First-principles data

With HSE06, we obtain for a neutral O interstitial in Ti6Bi2N in P-3m1 (27-atom cell, from the pure elements) (remark: doubtful: it includes the strain energy of another functional's geometry) a formation energy of -3.7 eV.

With HSE06, we obtain for the neutral manganese vacancy (VMn) in monoclinic MnO5Se2 in C2/c, monoclinic (32-atom supercell, referenced to the pure elements) (remark: doubtful: two programs disagree under PBEsol) a formation energy of 5.3 eV.

With HSE06, we obtain for the neutral sulfur vacancy (VS) in orthorhombic LiSSeTl in I212121, orthorhombic (32-atom supercell, referenced to the pure elements) a formation energy of 1.4 eV.

Calculations on the neutral hydrogen interstitial (H_{i}) in tetragonal AgAsCu2S4 in I-42m, tetragonal (40-atom supercell, referenced to the pure elements) with PBEsol yield a formation energy of 0.7 eV.

Calculations on a neutral P vacancy (next to 4 In) in In5AlP2As4 in P3m1 (48-atom cell, from the pure elements) with r2SCAN+rVV10 yield a formation energy of 2.7 eV.

Calculations on the neutral fluorine interstitial (F_{i}) in rhombohedral AlAs7Ga5In in R3m, rhombohedral (42-atom supercell, referenced to the pure elements) with r2SCAN+D3(BJ)-ATM yield a formation energy of -2.8 eV.

Calculations on the neutral indium vacancy (VIn) (site 1 of 2) in orthorhombic Ge3In2N8Zn3 in Cmm2, orthorhombic (32-atom supercell, referenced to the pure elements) with r²SCAN (remark: doubtful: the cell, or its vacuum, may be too small for this result) yield a formation energy of 3.5 eV.

With PBEsol, we obtain for a neutral Ru vacancy in Y3Ru2Ni in P4/mmm (24-atom cell, from the pure elements) a formation energy of 0.5 eV.

With HSE06, we obtain for a neutral tellurium-on-titanium antisite (TeTi) in rhombohedral Na2O6TeTi in R-3, rhombohedral (40-atom supercell, referenced to the pure elements) (remark: doubtful: it includes the strain energy of another functional's geometry) a formation energy of 8.5 eV.

With r²SCAN, we obtain for a neutral In-on-Sc antisite (next to 8 Au, 3 In and 3 Sc) in Sc2Au3In in P-3m1 (36-atom cell, from the pure elements) a formation energy of 1.7 eV.

Calculations on the neutral nitrogen vacancy (VN) (site 2 of 4) in monoclinic Hf4N7Zr3 in C2/m, monoclinic (42-atom supercell, referenced to the pure elements) with SevenNet-0 (machine-learned potential) yield a formation energy of 3.3 eV.

Calculations on a neutral La vacancy in BaLa4FeCu4O13 in P4/m (46-atom cell, from the pure elements) with PBEsol yield a formation energy of 9.0 eV.

Calculations on a neutral Si vacancy (4-fold site) in Ca2Pt4SnSi3 in P-4m2 (30-atom cell, from the pure elements) with PET-OMat-S (machine-learned potential) yield a formation energy of 0.1 eV.

With PBEsol+D3, we obtain for the neutral zinc vacancy (VZn) (site 6 of 7) in trigonal HgS6Se2Zn7 in P3m1, trigonal (48-atom supercell, referenced to the pure elements) (remark: doubtful: it includes the strain energy of another functional's geometry) a formation energy of 3.7 eV.

With HSE06, we obtain for the neutral silicon vacancy (VSi) in tetragonal GeRh2SiSr in I4mm, tetragonal (25-atom supercell, referenced to the pure elements) (remark: doubtful: it includes the strain energy of another functional's geometry) a formation energy of 3.2 eV.

With TM, we obtain for a neutral Y-on-Bi antisite in Y2Ge2Bi in P4/mbm (30-atom cell, from the pure elements) (remark: doubtful: it includes the strain energy of another functional's geometry) a formation energy of -1.0 eV.

Calculations on the neutral selenium vacancy (VSe) in hexagonal MoS6Se2W3 in P-6m2, hexagonal (36-atom supercell, referenced to the pure elements) with rVV10 yield a formation energy of 2.4 eV.

Calculations on a neutral W-on-Ta antisite (6-fold site) in TaWS3Te in P1 (24-atom cell, from the pure elements) with MS2 (remark: doubtful: it includes the strain energy of another functional's geometry) yield a formation energy of 0.9 eV.

Calculations on a neutral tellurium-on-zinc antisite (TeZn) (site 2 of 4) in monoclinic Cd2Se3TeZn2 in Pm, monoclinic (32-atom supercell, referenced to the pure elements) with vdW-DF-C09 (remark: doubtful: it includes the strain energy of another functional's geometry) yield a formation energy of 2.8 eV.

With rev-vdW-DF2, we obtain for the neutral indium vacancy (VIn) (site 1 of 2) in tetragonal ordered In0.75Al0.25As in I-42m, tetragonal (40-atom supercell, referenced to the pure elements) (remark: doubtful: it includes the strain energy of another functional's geometry) a formation energy of 3.1 eV.

With PBEsol, we obtain for the neutral bismuth vacancy (VBi) in tetragonal Bi2Ca4Sb in I-42d, tetragonal (28-atom supercell, referenced to the pure elements) a formation energy of 0.8 eV.

Calculations on the neutral oxygen vacancy (VO) (site 4 of 4) in triclinic FeHO2 in P1, triclinic (32-atom supercell, referenced to the pure elements) with HSE06 (remark: doubtful: it includes the strain energy of another functional's geometry) yield a formation energy of 3.9 eV.

With r²SCAN, we obtain for the neutral magnesium vacancy (VMg) in tetragonal Cu2MgRh in P4/mmm, tetragonal (32-atom supercell, referenced to the pure elements) a formation energy of 2.7 eV.

Calculations on the neutral sulfur vacancy (VS) in tetragonal Hg6S2Se3Te in P-4m2, tetragonal (24-atom supercell, referenced to the pure elements) with PBEsol yield a formation energy of 1.2 eV.